Calculated properties

Task: estimate the r2SCAN meta-GGA result for an O atom (bonded to 2 In, 1 Ga and 1 Zn; to 1 In, 1 Ga and 1 Zn without the defect; 2.89 Å from the defect) at an O vacancy holding two H (charge 0; as two H on metals; the missing O was bonded to 1 In, 1 Ga and 1 Zn; nearest metals Zn at 2.1 Å, In at 2.1 Å, Zn at 2.7 Å, Ga at 3.0 Å and Ga at 3.1 Å) in a-InGaZnO₄ (cooling rate 3 K/ps) (remark: such values missed their lab check; a learned potential made the glass).
Answer: quadrupole coupling C_Q of ¹⁷O -2.31 MHz and field-gradient asymmetry η 0.51

Task: estimate the HSE06 on r2SCAN geometries result for an O atom (bonded to 2 In and 1 Ga; 1.78 Å from the defect) at interstitial H (charge +1; as a hydroxyl; nearest metals Ga at 2.4 Å, In at 2.6 Å, In at 2.7 Å, In at 2.8 Å and In at 3.1 Å) in a-InGaZnO (In:Ga:Zn = 2:1:3) (remark: such values missed their lab check; a learned potential made the glass).
Answer: quadrupole coupling C_Q of ¹⁷O 4.08 MHz

Task: estimate the r2SCAN meta-GGA result for an O atom (bonded to 1 In and 2 Zn; 2.82 Å from the defect) at interstitial H (charge -1; as a hydroxyl; nearest metals Zn at 2.6 Å, In at 2.6 Å, In at 2.7 Å, Ga at 3.0 Å and Ga at 3.1 Å) in a-InGaZnO (In:Ga:Zn = 1:3:2) (remark: such values missed their lab check; a learned potential made the glass; metals trap two of the electrons, and in HSE06 such forms are almost never as stable as charge +1).
Answer: quadrupole coupling C_Q of ¹⁷O 5.82 MHz and field-gradient asymmetry η 0.07

Q: What does r2SCAN meta-GGA give for an O atom (bonded to 3 In and 1 Zn; 3.74 Å from the defect) at interstitial H (charge -1; as a hydroxyl; nearest metals Ga at 2.3 Å, Ga at 2.4 Å, Zn at 2.6 Å, Zn at 2.6 Å and Zn at 2.6 Å) in a-InGaZnO (In:Ga:Zn = 2:1:1) (remark: such values missed their lab check; a learned potential made the glass; it may ionize in a larger cell; metals trap two of the electrons, and in HSE06 such forms are almost never as stable as charge +1)?
A: The quadrupole coupling C_Q of ¹⁷O is 2.78 MHz and the field-gradient asymmetry η is 0.48.